HfO2 (space group Pca21), Y on Hf's site next to Y on Hf's site by HSE (remark: the host may rearrange around Y_Hf–Y_Hf(+2); the host may rearrange around Y_Hf(+1)) => binding energy Eb (> 0 is attractive) for Fermi level at the host's own trapped hole's level 0.34 eV